Simulation summary

orthorhombic CaMg4Zn2 in Cmmm, #65 by DFT (r2SCAN) => second-order elastic constant C44 31.8 GPa, second-order elastic constant C55 39.1 GPa, second-order elastic constant C66 34.1 GPa
monoclinic Cu4PtSi in C2/m, #12 by DFT (r2SCAN) => Vzz(Si) -1.66 ×10²¹ V/m², EFG asymmetry parameter η at the Si site 0.75
tetragonal OsP2RuSr in I-4m2, #119 by DFT (r2SCAN) => Fermi-level density of states 0.33 per eV per atom
Sr3GeSe4 in Pmn21 by r2SCAN+rVV10 => b-axis electron effective mass 0.24 m₀, c-axis electron effective mass 0.25 m₀
Ti5MoIn2 in I4/mmm by DFT (r2SCAN) => Ti–Mo nearest-neighbor distance 2.76 Å, shortest Ti–Ti bond length 2.76 Å, Ti–In nearest-neighbor distance 2.94 Å
CsSrVF6 in Imma by r2SCAN+U => electron density-of-states effective mass 31 m₀, electron effective density of states (Nc) at 300 K 4.2e+21 cm^-3, energy separation to the next conduction band of the same spin 1.21 eV, hole DOS mass mdh 25 m₀, effective valence band density of states (300 K) 3.1e+21 cm^-3, VB1–VB2 splitting in the spin channel of the VBM 0.02 eV
orthorhombic C7H18N2 in Cmc21, #36 by r2SCAN+rVV10 => C 2p orbital occupancy per atom 3.0, occupied C 2p band center relative to the valence band maximum -4.81 eV, H 1s orbital occupancy per atom 0.7, occupied H 1s band center relative to the valence band maximum -5.25 eV, N 2p orbital occupancy per atom 4.2, occupied N 2p band center relative to the valence band maximum -4.04 eV
rhombohedral B6Ba7GeO18 in R-3, #148 by DFT (r2SCAN) => electron band mass 0.65 m₀
orthorhombic FeO4RhZn in Imma, #74 by r2SCAN+U => asymptotic Curie temperature 13 K
hexagonal AcHSe in P63/mmc, #194 by DFT (r2SCAN) => ⟨q_Bader⟩(Ac) 2.01 e, ⟨q_Bader⟩(H) -0.67 e, ⟨q_Bader⟩(Se) -1.34 e
tetragonal BaK2O7Pa2 in I4/mmm, #139 by hybrid DFT (HSE06) => calculated band gap 5.03 eV
orthorhombic AlCa2Pd2Zn in Ibam, #72 by DFT (r2SCAN) => Vzz(Al) 0.83 ×10²¹ V/m², EFG asymmetry parameter η at the Al site 0.92, Al quadrupolar coupling constant CQ (absolute value) 2.94 MHz, frequency of the uppermost Al NQR line 0.788 MHz